[r²SCAN+rVV10] C9H7NO4Zn (C2/c): energy separation between the two highest valence bands = 0.04 eV
[r²SCAN+rVV10] K2Li2NpSe4 (C2/m): hull distance = 0.0 meV/atom, E_coh per atom = 3.88 eV/atom, ρ = 4.62 g/cm^3, spin-orbit-corrected formation energy per atom = -1.561 eV/atom
[r²SCAN+rVV10] Ba6Ge2NF (P21/c): effective electron mass at 9° to the ab-plane normal = 0.40 m_0, m_e* along b = 0.60 m_0, electron m* at 9° relative to the a axis = 1.7 m_0
[DFT-r2SCAN] La2MgAg3In4 (P-4m2): enthalpy of formation = -0.41 eV/atom
[r²SCAN+U] Li2BaCoO4 (I-42m): Curie point = 85 K, mean-field critical temperature = 110 K, Weiss temperature = 110 K, bandwidth of spin-wave excitations = 23 meV, spin-wave stiffness = 49 meV Å², A_ex = 0.95 pJ/m
[r²SCAN shifted to the HSE06 gap] Tb5Dy3N8 (R-3m) (remark: 4f levels left out): calculated absorption onset relative to the band gap = 0.27 eV, lowest photon energy with direct absorption coefficient α_dir ≥ 10 μm⁻¹ = 1.22 eV, direct absorption coefficient at 589 nm = 22 per μm, ideal solar cell efficiency for a 0.5 μm thick absorber with direct absorption only = 21.7 %
[r²SCAN shifted to the HSE06 gap] RbBa2SbO5 (Immm): RI (long-wavelength limit) = 1.87, high-frequency dielectric constant = 3.48, n at 589 nm = 1.90, Δn (long-wavelength limit) = 0.044, birefringence Δn at 589 nm = 0.047, V-number = 37
[DFT-r2SCAN] MgTi2FeIr2Al2 (P-4m2): number of electrons in occupied 3p states per Al atom = 2.7, DOS-weighted average of E − E_F over occupied Al 3p states = -3.52 eV
[r²SCAN+rVV10] KPrTe2 (R-3m): bulk modulus K = 30 GPa
[DFT-r2SCAN] MgNiBN (P4/nmm): Bader partial charge averaged over Mg sites = 1.74 e, Bader partial charge averaged over Ni sites = -0.18 e, Bader partial charge averaged over B sites = 0.78 e, Bader partial charge averaged over N sites = -2.33 e
[DFT-r2SCAN] Ta5Rh4Pt (P4/mmm): bulk modulus K = 258 GPa
[DFT-r2SCAN] La2GeO4Se (Pbcm): Bader partial charge averaged over La sites = 2.14 e, Bader partial charge averaged over Ge sites = 2.39 e, Bader partial charge averaged over O sites = -1.35 e, Bader partial charge averaged over Se sites = -1.27 e
[r²SCAN+rVV10] C12H14Cl2 (P21/c): C–H nearest-neighbor distance = 1.09 angstrom, NN C–C separation = 1.35 angstrom, C–Cl nearest-neighbor distance = 1.73 angstrom
[DFT-r2SCAN] Ba2RhF8 (C2/m): mean Bader atomic volume of barium = 24.5 Å3, mean Bader atomic volume of rhodium = 10.6 Å3, mean Bader atomic volume of fluorine = 16.2 Å3
[DFT-r2SCAN] Ti2MnCoRh2Ga2 (P-4m2): number of electrons in occupied 3d states per Ti atom = 2.9, DOS-weighted average of E − E_F over occupied Ti 3d states = -2.41 eV, number of electrons in occupied 3d states per Mn atom = 5.6, DOS-weighted average of E − E_F over occupied Mn 3d states = -3.03 eV, number of electrons in occupied 3d states per Co atom = 7.8, DOS-weighted average of E − E_F over occupied Co 3d states = -2.32 eV
[DFT-r2SCAN] LaPd4Pt (Cmmm): average volume per atom = 18.4 A^3/atom